Calculated properties

Q: What does DFT (PBEsol) give for NbLaO4 (P2_1, No. 4)?
A: The density is 6.327 g/cm³, the mean distance to the nearest neighbour is 2.000 Å, the lattice constant a is 5.226 Å, the lattice constant b is 5.383 Å, the lattice constant c is 5.518 Å and the β of the conventional cell is 90.59 °.
In the lab, NbLaO4 (monoclinic, C2/c) shows a density of 5.906 g/cm³ (powder, X-ray density, XRD unit cell).

Task: estimate the PBE+D3(BJ) result for GeC (R-3m) (at 6 GPa).
Answer: density 5.230 g/cm³ and change in volume -13.25 %

Q: What does r2SCAN meta-GGA give for TiSF2 (P4/mmm, No. 123)?
A: The density is 2.799 g/cm³, the mean distance to the nearest neighbour is 2.037 Å, the lattice constant a is 3.889 Å, the lattice constant c is 4.626 Å and the mean distance from the Ti site to its 4 nearest neighbours is 1.944 Å.

Task: estimate the DFT (PBEsol) result for AlYB2N4 (P3m1, No. 156).
Answer: density 4.222 g/cm³, mean distance to the nearest neighbour 1.714 Å, lattice constant a 2.945 Å, lattice constant c 20.27 Å and mean distance from the Y site to its 4 nearest neighbours 2.120 Å

Task: estimate the DFT (PBE) result for Ga4NPAs2 (Cm, No. 8).
Answer: density 5.028 g/cm³, mean distance to the nearest neighbour 2.208 Å, lattice constant a 12.57 Å, lattice constant b 3.825 Å, lattice constant c 6.619 Å and β of the conventional cell 100.5 °

Q: What does DFT (PBE) give for VWO4 (Cmmm, No. 65)?
A: The density is 7.598 g/cm³, the mean distance to the nearest neighbour is 1.968 Å, the lattice constant a is 6.646 Å, the lattice constant b is 6.855 Å, the lattice constant c is 2.867 Å and the mean distance from the V site to its 6 nearest neighbours is 1.998 Å.

Task: estimate the DFT (PBEsol) result for AlCuHf (F-43m, No. 216).
Answer: density 8.588 g/cm³, mean distance to the nearest neighbour 2.566 Å, lattice constant a 5.926 Å and mean distance from the Cu site to its 8 nearest neighbours 2.566 Å

Task: estimate the DFT (PBEsol) result for ScPb2BiO6 (P4/mmm).
Answer: density 9.007 g/cm³, mean distance to the nearest neighbour 2.192 Å, lattice constant a 4.139 Å, lattice constant c 8.224 Å and mean distance from the Bi site to its 6 nearest neighbours 2.062 Å